DFT results

With DD-r2SCAN, we obtain for Se_{O} in alpha-Al₂O₃ (net spin 1 μB at charge +1 and 0 μB at charge 0) (remark: one charge is never the lowest (negative U)) a ΔQ (+1/0) of 1.39 amu^½ Å and a maximum atomic displacement between charge states +1 and 0 of 0.14 Å.
Calculations on the gas-phase dissociative ionization e⁻ + GeMe3(acac) → GeMe3 + acac⁺ (rearranged) + 2 e⁻ (acac: acetylacetonato) with B2GP-PLYP-D3(BJ)//ωB97X-D3(BJ) (remark: not checked against measurements) yield a 0 K thermochemical threshold energy of 11.80 eV.
With rev-vdW-DF2, we obtain for H₂S on clean CoSi₂(111) with a Si-Co-Si trilayer termination (coverage 0.91 per nm², intact) (remark: at best metastable, as a reacted form is lower in r2SCAN+rVV10) a closest bonding distance of adsorbate S to surface Co of 2.25 Å.
Calculations on gaseous RuF2(OH) (name: difluoro(hydroxo)ruthenium) with r2SCAN-D4//ωB97X-D3(BJ) yield a ΔE_elec (doublet − quartet) of 0.33 eV.
With HSE06 on r2SCAN geometries, we obtain for an O atom (bonded to 4 Zn at 1.89 to 2.05 Å) in amorphous indium zinc oxide with an atomic In:Zn ratio of 1:3 (defect-free, quenched sample 2) (remark: such values missed their lab check; a learned potential made the glass) a ¹⁷O QCC (C_Q) of 3.45 MHz.
With r2SCAN, we obtain for a nearest-neighbor Niᵢ–S_{Si} pair in Si-I (net spin 0 μB at charge 0 and 1 μB at charge -1, in a metastable form at charge 0) (remark: it has rearranged away from the named sites; such energies were too low in their lab check) an Eem for electron capture at q = 0 (vertical, if radiative) of 0.15 eV, an E_abs for electron photoemission to the conduction band from q = -1 (vertical) of 0.31 eV, a vertical photoluminescence energy for hole capture at charge -1 of 0.46 eV and a vertical valence-band-to-defect transition energy, initial charge 0 of 0.63 eV.
Calculations on a freestanding (100)-oriented brookite (Pbca) TiO₂ film 6 cation layers thick (indexed on a 9.2 × 5.4 × 5.1 Å cell, with 1 HF taken up on each face per 28 Å² cell) with r2SCAN on r2SCAN+rVV10 geometries (remark: not checked against measurements; sensitive to the arrangement of H) yield an absolute difference in E_vac between the top and bottom surfaces of 0.00 eV.
Calculations on the reaction HfCp(NMe2)3 → Hf(C5H5)(NMe2)2* + NMe2* (HfCp(NMe2)3 = (cyclopentadienyl)tris(dimethylamido)hafnium) at a full inhibitor layer of pyrrole (bound by pyrrole → C4H4N* + ½ H2; 4.7 per nm²) on clean (110) facet of W (1.48 nm² cell) with rev-vdW-DF2//r2SCAN+rVV10 (remark: not checked against measurements; a structure isn't fully relaxed; from a constrained structure, not a true saddle) yield a ΔETS (vs. separated reactants) of 4.49 eV, an activation energy from the adsorbed state of 5.42 eV and a change in transition-state energy due to the inhibitor (inhibited − uninhibited, most favorable site on each) of 6.87 eV.
Calculations on one Se atom on free-standing monolayer h-BN with a single B vacancy (where it lands) with RPBE-D3(0) on r2SCAN+rVV10 geometries yield a total spin magnetic moment of 1 μB.
Calculations on the gas-phase reaction PEt3 + H2O → PEt2(OH) + C2H6 with transition-state theory on CCSD(T)//PBE0-D3(BJ) (remark: not checked against measurements; the barrier from the reactants' complex may be much higher) yield a log10(k_obs/s⁻¹) under pseudo-first-order conditions, 100 Pa co-reactant, 200 °C of -32.2, a log10(k_obs/s⁻¹) under pseudo-first-order conditions, 100 Pa co-reactant, 300 °C of -26.1 and a log10(k_obs/s⁻¹) under pseudo-first-order conditions, 100 Pa co-reactant, 400 °C of -21.7.
Calculations on gaseous SnMe3(NHtBu) (name: (tert-butylamido)trimethyltin) with ωB97M-V//ωB97X-D3(BJ) (remark: the ion is at best metastable) yield a Sn 5p contribution to the orbital occupied by the extra electron at the optimized anion geometry of 32 %, a Sn 5s contribution to the orbital occupied by the extra electron at the optimized anion geometry of 18 %, a N 2p contribution to the orbital occupied by the extra electron at the optimized anion geometry of 16 %, a C 2p contribution to the orbital occupied by the extra electron at the optimized anion geometry of 14 %, a C 2s contribution to the orbital occupied by the extra electron at the optimized anion geometry of 5 % and a H 1s contribution to the orbital occupied by the extra electron at the optimized anion geometry of 5 %.
Calculations on a 6-layer stack of BN in Ab Bc Ab Bc Ab Bc stacking (sites lettered from the bottom, anions in capitals) with LDA (remark: not checked against measurements) yield a change in average atomic-site electrostatic potential from layer 1 to layer 2 (numbered from the bottom up) of 157.5 mV, a change in average atomic-site electrostatic potential from layer 2 to layer 3 (numbered from the bottom up) of -136.5 mV, a change in average atomic-site electrostatic potential from layer 3 to layer 4 (numbered from the bottom up) of 136.6 mV, a change in average atomic-site electrostatic potential from layer 4 to layer 5 (numbered from the bottom up) of -136.7 mV and a change in average atomic-site electrostatic potential from layer 5 to layer 6 (numbered from the bottom up) of 126.3 mV.
With LAK on r2SCAN geometries, we obtain for an O atom (bonded to 3 In and 1 Zn; 3.22 Å from the defect) at interstitial H (charge -1; as H on metal; nearest metals Ga at 1.8 Å, Zn at 1.9 Å, In at 2.0 Å, Ga at 3.3 Å and Zn at 3.7 Å) in amorphous In-Ga-Zn oxide (In:Ga:Zn = 2:2:1) (remark: such values missed their lab check; a learned potential made the glass; usually not the lowest form at this charge) a ¹⁷O QCC (C_Q) of -1.97 MHz.
With scalar-relativistic ωB97M-V, we obtain for a single gas-phase pair of neutral V and Pd atoms (lowest electronic state found, head-on collision, by centre-of-mass energy) (remark: not checked against measurements) a minimum internuclear distance at a collision energy of 1 eV of 1.772 Å, a minimum internuclear distance at a collision energy of 3 eV of 1.664 Å, a minimum internuclear distance at a collision energy of 10 eV of 1.472 Å, a minimum internuclear distance at a collision energy of 30 eV of 1.268 Å, a minimum internuclear distance at a collision energy of 100 eV of 1.026 Å and a minimum internuclear distance at a collision energy of 300 eV of 0.808 Å.
With ωB97M-V//ωB97X-D3(BJ), we obtain for the gas-phase dissociation CuCp(C2H4)⁺ → Cu(C2H4) + Cp⁺ (remark: not checked against measurements) an E_diss at 0 K of 4.78 eV.
Calculations on the gas-phase dissociative ionization e⁻ + Si(vinyl)Cl → SiCl + C2H3⁺ + 2 e⁻ with ωB97M-V//ωB97X-D3(BJ) (remark: not checked against measurements) yield a 0 K thermochemical threshold energy of 12.11 eV.
With PBEsol (partly with r2SCAN force constants) + T-matrix and Boltzmann transport, we obtain for Bᵢ in zinc-blende SiC (charge +1, no free-carrier scattering, 1e20 defects/cm³) (remark: the same calculation in r2SCAN missed its lab check on dopants that give free carriers; the defect's scattering is probably a little low; may not be converged in the phonon mesh; from a small supercell, whose images affect the defect strongly) a suppression of the phonon thermal conductivity at room temperature of 40 % and a Δ(1/κ) at room temperature of 1.4 m K/kW.
With HISS, we obtain for an O vacancy in the interface region of SiO₂ on Si(001), model 2 (0.2 Å into the amorphous SiO2 from interface 1, at a site bonded to 2 Si, Fermi level at the VBM of Si, against O2 molecules) (remark: one site in one model; not converged with the cell's size; not checked against measurements) a formation energy, charge state +2 of 7.62 eV.
With PBEsol, we obtain for the band of the antisymmetric deformation of CH3 bonded to C (2 modes per cell) at the reacting site after the step N-H* + Si(nPr)Cl3 → N-Si(nPr)Cl2* + HCl on β-Si₃N₄(0001) with 6.0 NH₂/nm² and 6.0 NH/nm² (1.5 nm² cell) (remark: not checked against measurements; the product may have lower forms; rough, from few k-points) an in-plane infrared intensity Ix + Iy per cell of 12 km/mol.
With r2SCAN+rVV10//rev-vdW-DF2, we obtain for RhCl(PF₃)(a) → RhCl(a) + PF₃(a) on the rhodium (211) surface (remark: the same calculation in rev-vdW-DF2 missed its lab check; the slab's lower magnetic state isn't used) an activation energy from the adsorbed reactant of 0.17 eV.
With RPBE//rev-vdW-DF2, we obtain for CH₂CH* → CH₂* + CH* on the Si-terminated ZrSi₂(021) surface (c < a < b) an activation energy from the adsorbed reactant of 1.06 eV.
With r2SCAN with a full core hole, we obtain for an O atom (neighbours In at 2.12 Å (which has 4 O), In at 2.19 Å (5 O), In at 2.26 Å (4 O), In at 2.46 Å (5 O); 2.33 Å from the defect) at an O vacancy (charge 0; the missing O was bonded to 4 In; nearest metals In at 1.5 Å, In at 2.1 Å, In at 2.2 Å, In at 2.6 Å and Zn at 3.7 Å) in amorphous In-Ga-Zn-O (In:Ga:Zn = 5:1:6) (1 eV broadening, energy scale calibrated to ZnO's measured peak) (remark: such values missed their lab check; a learned potential made the glass) an O K-edge absorption onset at a cross section of 0.25 Mb of 530.87 eV, an O K-edge XAS centroid (528–548 eV) of 537.87 eV, an energy of the 1st of 3 peaks in the oxygen K-edge X-ray absorption spectrum of 532.6 eV, an energy of the 2nd of 3 maxima in the oxygen K-edge X-ray absorption spectrum of 535.6 eV and an O K-edge photoabsorption peak location (no. 3 of 3) of 538.1 eV.
With LDA, we obtain for wurtzite GaN co-doped with Mg (12.5% of cation sites) and Ti (12.5% of cation sites) (stress-free, one quasi-random Ga36Mg6Ti6N48 cell, uniform polarization reversal through the layered hexagonal structure) (remark: not checked against measurements) a switching barrier Eb of 279.7 meV per formula unit, an energy of the switched state relative to the initial state, with the dopant sites unchanged of -0.8 meV per formula unit and a half the switched polarization along c of 131.2 μC cm⁻².
With optB88-vdW//rev-vdW-DF2, we obtain for the reaction cyclo[C(CHCH)CHCHCHCH]* + O* → cyclo[C(CHC)CHCHCHCH]* + OH* on Mo(110) (remark: not checked against measurements) an energy change of the surface reaction, each species adsorbed on its own of 0.87 eV.
With r2SCAN ΔSCF on r2SCAN+rVV10 geometries, we obtain for a Cl atom (in Cl3Ti; bonded to Ti, and to 2 Hf of the surface) of reacted TiCl4 (split into Cl3Ti (on Hf and O) and Cl (on Hf)) on clean m-HfO₂(001) (coverage 0.95 per nm²) (remark: not checked against measurements; the surface is metastable, as it has a lower form; other products may be lower) a Cl 2p3/2 core-electron binding energy shift (ΔCEBE) relative to Cl bound to Ti in an isolated TiCl₄ molecule of -0.53 eV, a Cl 2p3/2 CLS in the initial-state approximation, relative to Cl bonded to Ti in isolated TiCl₄ molecules of 0.58 eV and a final-state effect on the Cl 2p3/2 core-electron binding energy shift from Cl bonded to Ti in gaseous TiCl₄ of -1.11 eV.
With rev-vdW-DF2//r2SCAN+rVV10, we obtain for the reaction Ru(C6H6)(chd) → C12H13Ru* + H* (by C-H scission; Ru(C6H6)(chd) = (benzene)(1,3-cyclohexadiene)ruthenium) on bare Co(0001) (0.84 nm² cell) (remark: r2SCAN+rVV10 missed its lab check on barriers; a higher saddle may lie on the way; crowded by its periodic images) a ΔETS (vs. separated reactants) of -0.81 eV.
Calculations on adsorbed CH₃CH₂CH on Ru(10-15) with rev-vdW-DF2 yield a shortest interfacial C–Ru bond, adsorbate C to surface Ru of 2.04 Å, a maximum C-H bond length within the adsorbate of 1.11 Å and a max. C-C bond length (adsorbate) of 1.54 Å.
With r2SCAN+rVV10, we obtain for the etch step (*O)3SiF + HCl(g) + H2O(g) → (*O)2SiClF + *OH + H2O(g) (HCl breaking the Si-O back bond, with H2O as the proton's relay) on single-silanol-terminated (101) surface of α-cristobalite SiO₂ with a hydroxyl density of 4.9 nm⁻² (1.63 nm² cell) a vacuum-referenced highest occupied eigenvalue of the slab prior to the step of -8.21 eV, an E_LUMO (slab, before reaction, vs. vacuum) of -1.53 eV, a vacuum-referenced energy of the slab's highest occupied state after reaction and desorption of any volatile product of -7.88 eV and a position of the slab's lowest empty electronic level after the step and loss of any gaseous product (vacuum level set to zero) of -1.43 eV.
Calculations on [Ge(HO₂)₂(OH)₂(H₂O)] dissolved in water (trigonal bipyramidal, singlet, ligand bound by 2 O, protonated at O ×2; ligand, in any protonation state: peroxide) with B3LYP-D4/C-PCM with no outer waters yield a minimum Ge–O_ligand bond length of 1.849 Å, a longest bond length from Ge to the ligand's O of 1.866 Å, a r(Ge-OH) of 1.785 Å and a Ge–O(H2O) bond length of 2.108 Å.
Calculations on the reaction CH3OH* → CH2OH* + H* on Si-terminated NiSi2(111) with harmonic transition-state theory on r2SCAN+rVV10//rev-vdW-DF2 (remark: the same calculation in rev-vdW-DF2 missed its lab check on barriers) yield a base-10 logarithm of the forward reaction rate constant in s⁻¹ at 200 °C of -4.5, a base-10 logarithm of the forward reaction rate constant in s⁻¹ at 300 °C of -1.5, a base-10 logarithm of the forward reaction rate constant in s⁻¹ at 400 °C of 0.6, a 300 °C reverse rate constant per site at unit coverages, log10(k/s⁻¹) of -4.4 and a log10 of the reactive sticking coefficient at 300 °C of -12.8.
Calculations on Coᵢ in ordered Ga₀.₁₂₅Al₀.₈₇₅N (space group No. 8) (an ordered alloy, in the growth that favours it most, with chemical potentials relative to the elements of -0.12 eV for Co) with r2SCAN with HSE06 band edges (remark: a lower state may be missing; not checked against measurements) yield a defect formation energy at the valence band maximum (q = +2) of 1.07 eV, a defect formation energy at the valence band maximum (q = +1) of 2.39 eV, a defect formation energy at the valence band maximum (q = 0) of 6.19 eV, a defect formation energy at the valence band maximum (q = -1) of 10.48 eV, a defect formation energy at the valence band maximum (q = -2) of 16.02 eV and a defect formation energy at the valence band maximum (q = -3) of 21.70 eV.
Calculations on one F atom replacing one O atom in amorphous In-Ga-Zn oxide (In:Ga:Zn atomic ratio 2:1:3) with HISS (remark: a learned potential made the glass; not checked against measurements; some of its traps are shallow in r2SCAN, and may ionise in a larger cell) yield a standard deviation over sites of the Fermi level at which charge states +1 and -1 have equal formation energy of 0.38 eV.